Simulation summary

InGa3Se4 in P3m1 by PBE+D3(BJ) => electron band mass 0.09 mₑ
BaNiF4 in Cmc21, -1.5% uniaxial strain along [100] by LAK (remark: doubtful) => electron band mass 1.96 mₑ